Simulation summary

NiRhSi4 [No. 166] by r2SCAN meta-GGA (remark: metallic, and in good metals electrons carry most of the heat) -> electronic contribution to the thermal conductivity at room temperature (Wiedemann–Franz law) 54 W m⁻¹ K⁻¹, bulk-to-shear modulus ratio 3.36, longitudinal sound velocity 6.65 km s⁻¹, vt 3.07 km s⁻¹, Debye sound velocity vD 3.46 km s⁻¹, Debye temperature 428 K, theoretical minimum κL 1.2 W m⁻¹ K⁻¹
RbCr(C2O4)2·2H2O [No. 12] by HSE06 hybrid DFT -> computed electronic band gap 4.99 eV
TlSO3F [No. 62] by r2SCAN meta-GGA -> nearest-neighbour bond length d(S–O) 1.44 Å, nearest-neighbour bond length d(S–F) 1.61 Å, nearest-neighbour bond length d(Tl–O) 2.93 Å
La2Ni3PdSb4 [No. 115] by HSE06 hybrid DFT -> computed band gap including spin-orbit coupling 0.00 eV
Y3Rh2Al9 [No. 71] by r2SCAN meta-GGA -> ρλ along the worst axis 32.2 ×10⁻¹⁶ Ω m²
Sr3Mn2GaO9 [No. 164] by r2SCAN+U -> imaginary part of the dielectric constant due to interband transitions at 3 eV 2.6, imaginary part of the dielectric constant due to interband transitions at 5 eV 3.5
Cs3AcV2S8 [No. 164] by r2SCAN+rVV10 -> computed smallest direct gap including spin–orbit coupling (SOC) 1.63 eV
K3LiPa3Se8 [No. 166] by r2SCAN+rVV10 -> mean atomic volume 30.9 Å3/atom